We ran r2SCAN on a Ga atom (with a share of the trapped electrons; neighbours O at 1.85, 2.00 and 2.00 Å; nearest metal Ga at 2.47 Å; 1.76 Å from the defect) at an O vacancy with one H 3.5 Å away (charge -1; as H on metal; the missing O was bonded to 2 Ga and 1 Zn; the metals nearest to the vacant site are Ga at 1.3 Å, Ga at 1.8 Å, Zn at 2.1 Å, Ga at 3.2 Å and Ga at 3.5 Å) in Ga-Zn-O in the amorphous phase (Ga:Zn at. ratio 2:1) (remark: not checked against measurements; a learned potential made the glass; metals trap two of the electrons; without the cell's charged background, about 0.2 eV higher per unit of positive charge; with the core hole its sign may differ) and found that its initial-state chemical shift of the Ga 1s binding energy from its mean in the defect-free film is -0.01 eV and its Ga 1s BE shift (initial state only, same atom, defective minus pristine) is -0.32 eV.

When a Ga atom (bonded to 5 O; to 6 O without the defect; 3.68 Å from the defect) at an O vacancy (charge 0; the missing O was bonded to 3 Ga; nearest metals Ga at 1.5 Å, Ga at 1.5 Å, Ga at 2.4 Å, Ga at 2.9 Å and Ga at 3.3 Å) in Ga-Zn-O in the amorphous phase (Ga:Zn at. ratio 5:1) is calculated with r2SCAN (remark: not checked against measurements; a learned potential made the glass; with the core hole its sign may differ), the initial-state chemical shift of the Ga 1s binding energy from its mean in the defect-free film is -0.48 eV and the Ga 1s BE shift (initial state only, same atom, defective minus pristine) is 0.11 eV.